Computed values

## monoclinic Nb3V3Fe2 in #12
DFT-PBEsol results
density of states within about 0.2 eV of the Fermi level: 0.742 states/eV per atom
energy relative to the Fmmm order with 75% unlike pairs: -16.56 meV/atom

## tetragonal Hf8Ru3Zn in #123
MACE-MPA-0 (machine-learned potential) results
formation energy: -0.41 eV per atom

## C12H4I4Se2S4 in P-1, at 8 GPa
ωB97X results
theoretical smallest direct gap: 3.701 eV

## trigonal Cr4Zn2CS in #164
DFT-PBEsol results
remark: not the ground state
net magnetic moment: 0.29 μB per atom

## orthorhombic MnGa2PO8 in #65
DFT-PBEsol results
theoretical band gap: 0.00 eV

## BaSrTaNbO6 in F-43m
DFT (LDA) results
density of states within about 0.2 eV of the Fermi level: 0.242 states/eV per atom

## tetragonal Fe2PtAl3 in #123
r²SCAN+SOC results
net magnetic moment: 0.04 μB per atom

## MnCoBi3 in Cmmm, +1.8% shear strain between [001] and [010]
DFT-PBEsol results
net magnetic moment: 0.78 μB per atom

## double perovskite Ba2MnWO6
DFT-PBEsol results
remark: not the ground state
net magnetic moment: 0.49 μB per atom

## cubic Pb2NbIrO6 in #225
DFT (LDA) results
shear modulus (Hill average): 36.96 GPa
Young's modulus (Hill average): 105.0 GPa
elastic constant C11: 382.7 GPa
elastic constant C12: 138.4 GPa
elastic constant C44: 11.55 GPa

## orthorhombic Cd2Zn2SeTe3 in #25
DFT-r2SCAN results
hole mass (harmonic mean over directions): 0.223 m_e
energy relative to the Fmm2 order: 2.716 meV/atom

## VRuCu2 in P4/mmm
DFT-PBEsol results
volume: 12.2 Å³ per atom

## triclinic AsI2 in #2
PBEsol+D3(BJ) results
theoretical smallest direct gap: 1.098 eV

## cubic perovskite AlBiO3
DFT-PBEsol results
theoretical band gap: 1.55 eV

## triclinic C20H10N2 in #2, at 1.5 GPa
rVV10 results
mean electron effective mass: 2.47 electron masses

## CeBiTe in P4/nmm, -4.5% biaxial strain in the (100) plane
MACE-MPA-0 (machine-learned potential) results
volume: 30.0 Å³ per atom

## rhombohedral K4CdAsP in #160
DFT (LDA) results
volume: 34.3 Å³ per atom

## tetragonal LaPtAs in #109
MACE-MPA-0 (machine-learned potential) results
volume: 23.1 Å³ per atom

## A15 Cr3Rh, shear strain of +1.5% between the [110] and [001] directions
DFT-r2SCAN results
theoretical band gap: 0.00 eV
expt.: unstrained Cr3Rh (A15, Pm-3n): band gap 0 eV (a metal, no gap)

## UCu2Si2 in P4/nmm
DFT-HSE06 results
remark: doubtful: it includes the strain energy of another functional's geometry
formation energy: -0.47 eV per atom

## monoclinic Hg6S2Se3Te in #6
DFT (LDA) results
theoretical band gap: 0.00 eV

## rhombohedral Sn6Si3C in #160
PET-MAD-S 1.6 (machine-learned potential) results
bulk modulus: 57 GPa

## monoclinic Ni8As2P in #12, under biaxial strain of -0.8% in the (001) plane
HISS results
density of states within about 0.4 eV of the Fermi level: 0.289 states/eV per atom

## monoclinic CBr3F3Ge in #12, at 3 GPa
optB88-vdW results
hole mass (harmonic mean over directions): 1.583 m_e

## tetragonal Cd5CrNi2O8 in #123
HSEsol results
net magnetic moment: 0.39 μB per atom

## triclinic C4H5BrClN3 in #2, at 1 GPa
r²SCAN+D3(BJ) results
longest distance from Br to its first shell of neighbours: 1.879 Å
change in volume: -6.028 %

## CCl4 in I-42m
rVV10 results
mean electron effective mass: 1.55 electron masses

## orthorhombic AgAu2Al3In in #38, using the AgCu2Al3In cell parameters
DFT-r2SCAN results
density of states within about 0.4 eV of the Fermi level: 0.334 states/eV per atom

## rhombohedral InGaMgO4 in #160
DFT-r2SCAN results
volume: 11.6 Å³ per atom

## tetragonal Nb8Re in #139, at 16 GPa
DFT (LDA) results
density of states within about 0.2 eV of the Fermi level: 1.011 states/eV per atom

## hexagonal W3VS8 in #187
r²SCAN+rVV10 results
density of states within about 0.4 eV of the Fermi level: 0.106 states/eV per atom
spin polarisation near the Fermi level: -46.90 %
largest spin moment on one atom: 0.979 μB

## triclinic Ca10N4SeS3 in #1
SCAN results
remark: doubtful
hole mass (harmonic mean over directions): 1.776 m_e